Computed values

With rigid-ion Morse (force field), we obtain for the (111) surface of Li2O (space group Fm-3m) (7.9 Å film) a surface formation energy of 0.7 J/m².
Calculations on a (11-20)-oriented surface of magnesium zinc oxide MgZnO2 (space group R3m, no. 160) (4.9 Å slab) with DFT (r2SCAN) (remark: doubtful: it includes the strain energy of another functional's geometry) yield a surface formation energy of 1.3 J/m².
Calculations on ZrNbCN (11-20) (space group R3m, no. 160) (4.8 Å slab) with DFT-PBEsol yield a surface formation energy of 3.1 J/m².
Calculations on the (001) surface of rock-salt LiBr (space group Fm-3m) (13.8 Å film) with DFT-PBEsol yield a surface formation energy of 0.1 J/m².
With r2SCAN+D4, we obtain for In2NP (110) (space group Pmc2_1, no. 26) (10.0 Å slab) (remark: doubtful: it includes the strain energy of another functional's geometry) a surface formation energy of 0.8 J/m².
With RPBE, we obtain for a (110)-oriented surface of white tin (Sn) (8.2 Å slab) (remark: doubtful: it includes the strain energy of another functional's geometry) a surface formation energy of 0.3 J/m². Measurements on Sn (I41/amd) find a mean surface energy of 0.685 J/m² (in Sn vapour, wire stretching).
With DFT (r2SCAN), we obtain for a (001)-oriented surface of tungsten molybdenum silicide WMo2Si6 (space group C222, no. 21) (13.2 Å slab) a surface formation energy of 2.1 J/m².
Calculations on β-NaFeO2-type LiGaS2 (010) (7.9 Å slab) with DFT-PBEsol yield a surface formation energy of 0.5 J/m².
Calculations on a (110)-oriented surface of magnesium oxide MgO (11.9 Å slab) with MACE-MPA-0 (machine-learned potential) yield a surface formation energy of 2.0 J/m². As measured, MgO (Fm-3m) has a mean surface energy of 1 J/m² (298 K, in vacuum or inert gas).
Calculations on Pd2GeSi (100) (space group Pmn2_1, no. 31) (5.2 Å slab) with revPBE (remark: doubtful: it includes the strain energy of another functional's geometry) yield a surface formation energy of 1.1 J/m².
With DFT-PBE, we obtain for a (11-20)-oriented surface of gallium aluminum arsenide Ga3AlAs4 (space group P3m1, no. 156) (8.1 Å slab) a surface formation energy of 0.5 J/m².
Calculations on a (100)-oriented surface of titanium platinum silicide TiPtSi2 (space group Pmn2_1, no. 31) (6.1 Å slab) with DFT-PBE yield a surface formation energy of 1.1 J/m².
Calculations on GeO2 (001) (space group I4_1/amd, no. 141) (6.8 Å slab) with RPBE (remark: doubtful: it includes the strain energy of another functional's geometry) yield a surface formation energy of 1.4 J/m².
Calculations on the (11-20) surface of TiSiC2 (space group P63mc) (7.9 Å film) with DFT-PBEsol yield a surface formation energy of 2.0 J/m².
With DFT-PBE, we obtain for a (100)-oriented surface of lanthanum iridium nickel arsenide LaIrNiAs2 (space group P4/nmm, no. 129) (8.7 Å slab) a surface formation energy of 0.9 J/m².
With DFT (r2SCAN), we obtain for the (010) surface of PtNiSi2 (space group Pmn21) (16.2 Å film) a surface formation energy of 1.9 J/m².
With DFT-PBEsol, we obtain for HfSi4C5 (100) (space group I-4, no. 82) (14.1 Å slab) a surface formation energy of 3.7 J/m².
Calculations on the (110) surface of Pt2Pd3 (space group Immm) (9.1 Å film) with DFT-PBEsol (remark: doubtful: it includes the strain energy of another functional's geometry) yield a surface formation energy of 1.8 J/m².
With MACE-MPA-0 (machine-learned potential), we obtain for the (110) surface of B2 YRh (space group Pm-3m) (9.6 Å film) a surface formation energy of 1.1 J/m².
Calculations on zincblende BP (110) (8.0 Å slab) with SCAN (remark: doubtful: it includes the strain energy of another functional's geometry) yield a surface formation energy of 2.2 J/m².
With DFT-PBE, we obtain for intermetallic LiAg2 (0001) (space group P-3m1, no. 164) (13.6 Å slab) a surface formation energy of 0.6 J/m².
Calculations on intermetallic Ru2Pt (010) (space group Immm, no. 71) (9.6 Å slab) with DFT-PBE yield a surface formation energy of 2.8 J/m².
Calculations on In2PAs (11-20) (space group P3m1, no. 156) (6.3 Å slab) with DFT-PBEsol yield a surface formation energy of 0.6 J/m².
With DFT-PBE, we obtain for the (100) surface of ZrFePdSi2 (space group I-4m2) (7.7 Å film) (remark: doubtful) a surface formation energy of 2.0 J/m².